Crystal, Symmetry, Functional, CIELAB lightness, Color coordinate a*, "CIELAB b* (+ yellow, − blue)", C*_ab
TiAuSi, Pnma, r²SCAN, 75, 2, 1, 2
MgCo2Si, P4/mmm, r²SCAN, 79, 0.00, 9, 9
CaCu₁₂, #139, r²SCAN, 83, 3, 5, 6
BaNiSn₂, #166, r²SCAN, 67, -2, -6, 6
MnZn₂, #191, r²SCAN, 78, 3, 2, 4
Rh₂PdIn₃, #123, r²SCAN, 72, 5, 4, 6
SrRhPdGa₂, #119, r²SCAN, 82, -1, 11, 11
Ti₄AgIn₃, #139, r²SCAN, 76, 1, 2, 2
La₃Hf, #139, r²SCAN, 88, -1, 2, 2
ScMg₄Zn₅, #123, r²SCAN, 88, 1, 3, 3
NdCu₉Al₂, #141, r²SCAN, 83, 6, 6, 8
Y₂AuAl₆Si₄, #166, r²SCAN, 75, 2, 2, 2
Ba₂MgSn₆, #164, r²SCAN, 82, -1, 1, 1
CaInP, #129, r2SCAN+rVV10, 64, 3, -1, 3
Zr₆TiBi₂, #189, r²SCAN, 78, 3, 6, 6
Ta₆PtSb, #200, r²SCAN, 83, -2, 8, 8
Y₆SiS₅, #12, r²SCAN, 51, -1, -5, 5
Ti₂SiSb₃, #115, r²SCAN, 80, 1, 3, 3
Hf₂MoAu, #123, r²SCAN, 74, -1, -1, 1
Sc₄Pt₂Ag₃, #164, r²SCAN, 77, 7, 19, 21
Mg₃RhAg₂In₃, #189, r²SCAN, 82, 2, -3, 3
Ba₂SrGa₂, #71, r²SCAN, 73, 2, 2, 3
Hf₃Si, #139, r²SCAN, 76, 4, 0.00, 4
Zn₇In, #225, r²SCAN, 94, 6, 5, 8
PtAu₃Ga₂, #36, r²SCAN, 84, -1, 2, 3
BaMg2Au4Zn, R-3m, r²SCAN, 85, 1, -6, 6
AgMnS₂, #194, r²SCAN, 62, -4, -4, 5
BiPtGaO6, P-31c, r²SCAN, 50, -1, -5, 6
GdMgZn₂, #225, r²SCAN, 79, -2, 6, 6
BaCuAuP, #129, r²SCAN, 64, 11, 1, 11
Mn2Ni3P, R-3m, r²SCAN, 80, -4, 4, 5
Zr4AsN3, P63/mmc, r²SCAN, 87, -2, 10, 10